First-principles data

Crystal  Symmetry  Theory  Shortest Ba–Bi distance [Å]  Shortest Ba–Br distance [Å]
Ba8Bi5Br  I-4  r2SCAN+rVV10  3.47  3.56